KCuMnF6 (No. 15) by DFT (PBEsol) => volume 15.2 Å³/atom
LiMnFeO3 (No. 20) by r2SCAN meta-GGA => lead of parallel spins over the best other order -383.6 meV per magnetic atom
L11 NiCu (R-3m) by r2SCAN meta-GGA (remark: the magnetic order is undecided) => largest atomic moment 0.45 μB, magnetisation 0.00 T, size of the spin polarisation at Fermi level 0.0 %, lead of parallel spins over the best other order -3 meV per magnetic atom
Y2ThGeSe3 (No. 9) by HSE06 hybrid DFT => calculated band gap 0.71 eV
LuOCl (Pmmn) by r²SCAN+rVV10 => magnetic moment 0.00 μB/atom
cubic perovskite SrPdH3 by r2SCAN meta-GGA => density 5.85 g/cm³, energy above competing phases -52 meV/atom, cohesive energy 3.16 eV/atom, states at Fermi level 0.13 per eV per atom
IrTe2Cl (No. 11) by r²SCAN+rVV10 => formation energy -0.41 eV/atom
ScIrAl (No. 189) by r2SCAN meta-GGA => formation energy -1.00 eV/atom
IrCuB (No. 43) by DFT (PBE) => bulk modulus 192 GPa
Co2TeSe (P4mm) by r²SCAN+rVV10 => magnetic moment 0.00 μB/atom
SiAs (No. 38) by r2SCAN meta-GGA => formation energy -0.11 eV/atom
TaCo2PH (No. 63) by r2SCAN meta-GGA => formation energy -0.36 eV/atom
PtRhO4 (No. 10) by r2SCAN meta-GGA (remark: the magnetic order is undecided) => magnetic moment 0.17 μB/atom
LiYScIr (P4/nmm) by r2SCAN meta-GGA => magnetic moment 0.00 μB/atom
pyrite-type NiS2 (Pa-3), double counting: fixed, kelvin: 600 by PBEsol+DMFT at 600 K with a fixed double counting, paramagnetic => mass enhancement by DMFT 1.9, electronic heat capacity coefficient γ by DMFT, per formula unit 8.8 mJ/(mol K²), paramagnet's largest lasting local moment along one axis by DMFT 0.5 μB, largest instantaneous local moment along one axis by DMFT 1.14 μB
Hg2SnSe4 (No. 82) by r²SCAN+rVV10 => density 7.05 g/cm³, energy above competing phases 12 meV/atom, cohesive energy 2.57 eV/atom [measured: density 7.03 g/cm³ (thiogallate (defect chalcopyrite))]